First-principles data

compound & space group & method & result \\
\hline
orthorhombic FeNi2Pt6 & Fmmm & r²SCAN & magnitude of the Fe spin magnetic moment with spin-orbit coupling 3.46 μB; magnitude of the Ni spin magnetic moment with spin-orbit coupling 1.03 μB; magnitude of the Pt spin magnetic moment with spin-orbit coupling 0.35 μB; net μ_spin (SOC) 7.33 μB per formula unit \\
tetragonal HfCuSiP & P4/nmm & r²SCAN & N(EF) including spin-orbit coupling 0.14 per eV per atom; SOC-corrected cohesive energy 5.19 eV atom⁻¹ \\
monoclinic Mo2NiRh6 & C2/m & r²SCAN & plasma energy ħω_p 3.71 eV; vF,rms 2.76 ×10⁵ m/s; bulk resistivity × electron mean free path 11.2 ×10⁻¹⁶ Ω m²; ωp,min 3.52 eV; largest principal plasma frequency 3.88 eV; resistivity × MFP along the best axis 9.79 ×10⁻¹⁶ Ω m² \\
tetragonal TaPt5Cu2 & I4/mmm & r²SCAN & average Ta Bader charge 1.88 e; average Pt Bader charge -0.51 e; average Cu Bader charge 0.34 e \\
Pd6Ge2Sb & P-62m & r²SCAN & Pd 4d electron count per atom (filled states) 9.3; centroid of the occupied Pd 4d PDOS (EF = 0) -3.43 eV; Ge 4s electron count per atom (filled states) 1.5; centroid of the occupied Ge 4s PDOS (EF = 0) -9.24 eV; Ge 4p electron count per atom (filled states) 2.7; centroid of the occupied Ge 4p PDOS (EF = 0) -4.21 eV \\
cubic HfNiSi & F-43m & r²SCAN & r2SCAN gap without SOC 0.85 eV \\
orthorhombic TlCuHfS3 & Cmcm & r2SCAN + spin-orbit coupling & VB spin splitting 0.00 meV; linear spin-splitting coefficient for holes 0.00 eV Å; conduction band spin-splitting energy 0.00 meV; linear spin-splitting coefficient of the conduction band 0.00 eV Å \\
orthorhombic Ti3O3N2 & Cmc21 & r²SCAN & dE_g/dP 2.8 meV/GPa; calculated ∂Eg/∂(ln V) -0.54 eV; inverse volume compressibility 197 GPa \\
rhombohedral K4NiF6 & R-3c & r2SCAN+U & volume per atom 16 A^3/atom \\
EuFe4Sb12 & Im-3 & r²SCAN & density of states at the Fermi level 0.33 per eV per atom \\
orthorhombic Y2NiRuGa4 & Amm2 & r²SCAN & shear modulus of elasticity 36.4 GPa; E 97.3 GPa; Poisson ratio 0.34; volumetric mass density 7.20 g cm⁻³; inverse volume compressibility 93.6 GPa; universal anisotropic index 2.1 \\
La3NiZn & C2/m & r²SCAN & La 5d electron count per atom (filled states) 2.5; centroid of the occupied La 5d PDOS (EF = 0) -1.47 eV; La 4f electron count per atom (filled states) 0.2; centroid of the occupied La 4f PDOS (EF = 0) -1.13 eV; Ni 3d electron count per atom (filled states) 8.8; centroid of the occupied Ni 3d PDOS (EF = 0) -1.86 eV \\